At the DFT (r2SCAN) level, Zn substituting for In in MnRh2In (space group Fm-3m) (1 in 8) (remark: not the ground state) shows a unit-cell parameter a of 6.224 Å, a mean distance between the dopant and its 8 nearest neighbours of 2.636 Å and a change in cell volume per atom of -1.226 %. According to r2SCAN+rVV10, Ti_{Si} in 1T-silicon ditelluride (1 in every 9 substituted) has a unit-cell parameter a of 3.799 Å, a lattice parameter c of 6.792 Å, a mean distance between the dopant and its 6 nearest neighbours of 2.757 Å and a change in cell volume per atom of 0.827 %. At the r2SCAN+D3(BJ) level, In_{Hf} in monoclinic TiHfTe4 (space group #10) (1 in every 4 substituted) shows a unit-cell parameter a of 6.631 Å, a b-axis length of 3.903 Å, a lattice parameter c of 6.778 Å, a mean distance between the dopant and its 6 nearest neighbours of 2.943 Å and a change in cell volume per atom of 1.150 %. At the DFT (r2SCAN) level, rhombohedral Ti3N (space group #167) shows a unit-cell parameter a of 5.132 Å and a lattice parameter c of 14.48 Å.